Q: What does r2SCAN give for SrTi2O5 in C2?
A: The highest phonon frequency ω_max is 879 cm-1, the highest Γ-point LO phonon wavenumber is 878 cm-1, the average phonon frequency is 360 cm-1, the Debye temp. (from avg. phonon frequency) is 691 K, the largest phonon band gap is 0 cm-1 and the zero-point energy (ZPE) is 66.9 meV/atom.

Task: estimate the r2SCAN+rVV10 result for CuSb2Xe4F20 in I-4.
Answer: highest phonon frequency ω_max 671 cm-1, highest Γ-point LO phonon wavenumber 671 cm-1, average phonon frequency 259 cm-1, Debye temp. (from avg. phonon frequency) 497 K, largest phonon band gap 60 cm-1 and zero-point energy (ZPE) 48.2 meV/atom

Q: What does r2SCAN give for Fe2CuGe2 in Pmma (remark: may be too low, without LO-TO splitting)?
A: The highest phonon frequency ω_max is 345 cm-1.

Q: What does r2SCAN give for Sr3V2H2O5 in Immm?
A: The highest phonon frequency ω_max is 1804 cm-1, the highest Γ-point LO phonon wavenumber is 1603 cm-1, the average phonon frequency is 421 cm-1, the Debye temp. (from avg. phonon frequency) is 807 K, the largest phonon band gap is 585 cm-1 and the zero-point energy (ZPE) is 78.2 meV/atom.

Task: estimate the r2SCAN result for KTl2Zn2F7 in I4/mmm.
Answer: highest phonon frequency ω_max 513 cm-1 and highest Γ-point LO phonon wavenumber 479 cm-1

Q: What does r2SCAN give for GePN3 in P21?
A: The highest phonon frequency ω_max is 1341 cm-1, the highest Γ-point LO phonon wavenumber is 1341 cm-1, the average phonon frequency is 561 cm-1, the Debye temp. (from avg. phonon frequency) is 1075 K, the largest phonon band gap is 165 cm-1 and the zero-point energy (ZPE) is 104.3 meV/atom.

Task: estimate the r2SCAN result for MgZnS2 in Pmc21.
Answer: highest phonon frequency ω_max 413 cm-1, highest Γ-point LO phonon wavenumber 413 cm-1, average phonon frequency 230 cm-1, Debye temp. (from avg. phonon frequency) 441 K, largest phonon band gap 9 cm-1 and zero-point energy (ZPE) 42.8 meV/atom

Task: estimate the r2SCAN result for Zn4TeSe2S in I-42m.
Answer: highest phonon frequency ω_max 312 cm-1, highest Γ-point LO phonon wavenumber 312 cm-1, average phonon frequency 160 cm-1, Debye temp. (from avg. phonon frequency) 307 K, largest phonon band gap 54 cm-1 and zero-point energy (ZPE) 29.8 meV/atom

Q: What does r2SCAN give for MgTiIrAl in F-43m?
A: The highest phonon frequency ω_max is 424 cm-1, the average phonon frequency is 240 cm-1, the Debye temp. (from avg. phonon frequency) is 461 K, the largest phonon band gap is 14 cm-1, the zero-point energy (ZPE) is 44.7 meV/atom and the isochoric specific heat capacity (298 K) is 0.302 J/(g K).

Task: estimate the r2SCAN result for Ruddlesden–Popper LiLaTiO4.
Answer: highest phonon frequency ω_max 886 cm-1, highest Γ-point LO phonon wavenumber 886 cm-1, average phonon frequency 350 cm-1, Debye temp. (from avg. phonon frequency) 672 K, largest phonon band gap 0 cm-1 and zero-point energy (ZPE) 65.2 meV/atom

Task: estimate the r2SCAN result for Sc2(CN2)3 in R-3c.
Answer: highest phonon frequency ω_max 2275 cm-1, average phonon frequency 605 cm-1, Debye temp. (from avg. phonon frequency) 1161 K, largest phonon band gap 673 cm-1, zero-point energy (ZPE) 112.6 meV/atom and isochoric specific heat capacity (298 K) 0.831 J/(g K)

Task: estimate the r2SCAN result for Y3AlO6 in R-3.
Answer: highest phonon frequency ω_max 678 cm-1, highest Γ-point LO phonon wavenumber 678 cm-1, average phonon frequency 354 cm-1, Debye temp. (from avg. phonon frequency) 679 K, largest phonon band gap 0 cm-1 and zero-point energy (ZPE) 65.9 meV/atom